Calculated properties

Formula & Space group & Case & Theory & Remark & Result \\
\hline
CdNb2O6 & C2/m, monoclinic & - & WC & - & hole mass (harmonic mean over directions) 1.216 m_e \\
Cd5SSe3Te & R3m, rhombohedral & +1.2% uniaxial strain along [11-20] & DFT-PBEsol & - & lowest optical phonon at the zone centre (negative if imaginary) 21.49 cm⁻¹ \\
Zr3Pt4P4 & I-42m, tetragonal & - & PET-OMAD-S (machine-learned potential) & - & formation energy -0.88 eV/atom \\
Zr4Pt3NiGe4 & R3m, rhombohedral & - & DFT-PBEsol & - & volume 18.6 Å³/atom \\
SrSb2SnO6 & R3 & +3% uniaxial strain along [0001] & DFT-PBEsol & without LO-TO splitting & highest zone-center phonon frequency 660 cm-1 \\
Mg3ZnSe4 & R-3m & at 7.5 GPa & DFT-PBEsol & - & lowest optical phonon at the zone centre (negative if imaginary) 76.31 cm⁻¹; mean lattice thermal conductivity at 300 K 4.258 W/(m K); lattice thermal conductivity across the c axis at 300 K 4.130 W/(m K); lattice thermal conductivity along the c axis at 300 K 4.515 W/(m K); mean lattice thermal conductivity at 300 K with a single isotope of each element 4.352 W/(m K) \\
VTa2B2 & P4/mbm, tetragonal & - & DFT-PBEsol & - & phonon-limited resistivity at 300 K 8.8 μΩ cm \\
In3BiTa4O16 & P1 & - & DFT-PBEsol & doubtful & hole mass (harmonic mean over directions) 3.444 m_e \\
CsPdBr3 & C2/m, monoclinic & +3% biaxial strain in the (100) plane & r2SCAN+D3(BJ)-ATM & - & volume 37.1 Å³/atom \\
PdSe2Br6 & P-1, triclinic & at 4 GPa & r2SCAN+D3(BJ) & - & lowest optical phonon at the zone centre (negative if imaginary) 50.32 cm⁻¹ \\
TiPt2S2Se4 & P3m1, trigonal & - & r2SCAN+D3(BJ) & without LO-TO splitting & highest zone-center phonon frequency 332 cm-1 \\
Pt4Se3S5 & P3m1, trigonal & - & HSE06+D3(BJ) & doubtful: it relaxed to a cell whose proportions differ from the given one's by over 8% & volume 17.7 Å³/atom \\
Be3CdZn2Se6 & P3m1, trigonal & - & PBE0 & - & calculated band gap 3.02 eV \\
Sc2SbS & R-3m, rhombohedral & - & AM05 & - & density of states within about 0.2 eV of the Fermi level 0.479 states/eV per atom; mean Fermi velocity 4.694 10⁵ m/s \\
WNi2 & Immm, orthorhombic & - & DFT-r2SCAN & - & transverse speed of sound in a polycrystal 2.831 km/s; elastic Debye temperature 410.8 K \\
Ti2TaNbC4 & Pmmm, orthorhombic & - & DFT-PBEsol & - & density of states within about 0.2 eV of the Fermi level 0.309 states/eV per atom; shear modulus (Hill average) 218.0 GPa; Young's modulus (Hill average) 527.3 GPa; Poisson's ratio (Hill average) 0.209; longitudinal speed of sound in a polycrystal 8.468 km/s; transverse speed of sound in a polycrystal 5.134 km/s \\
cubic AlN & F-43m, cubic & -1% uniaxial strain along [110] & TM & - & energy relative to the unstrained cell 1.087 meV/atom; uniaxial stress, positive in tension -3.252 GPa \\
Ra2LaSbO6 & R-3 & +0.75% uniaxial strain along [11-20] & DFT-r2SCAN & - & static dielectric constant 24.4 \\
W3TiN4 & Pm, monoclinic & - & DFT-PBEsol & doubtful & phonon-limited resistivity at 300 K 81.1 μΩ cm \\
SrSnS3 & Pnma, orthorhombic & on the lattice of CaSnS3 & DFT-PBEsol & doubtful & static dielectric constant 26.1 \\
AgGeSiP3 & Cm, monoclinic & - & DFT-r2SCAN & - & lattice constant a 12.74 Å; lattice constant b 3.753 Å; lattice constant c 5.608 Å; density 4.150 g/cm³; mean distance to the nearest neighbour 2.282 Å; β of the conventional cell 115.9 ° \\
LaYGa2 & P4/mmm & - & DFT-PBEsol & - & formation energy -0.61 eV/atom \\
Ru2Ga3 & I4/mmm, tetragonal & -0.75% uniaxial strain along [100] & HISS & - & volume 13.5 Å³/atom \\
Ca2Ta2O7 & Fd-3m & -3% uniaxial strain along [111] & DFT-PBEsol & - & energy relative to the unstrained cell 9.954 meV/atom; uniaxial stress, positive in tension -8.259 GPa \\